Computed values

Crystal & Space group & Method & Optical dielectric constant (real part, 633 nm) & Imaginary permittivity ε″ at 633 nm \\
\hline
ScPd$_{2}$Ge & Cmcm & r2SCAN meta-GGA & 2.5 & 18 \\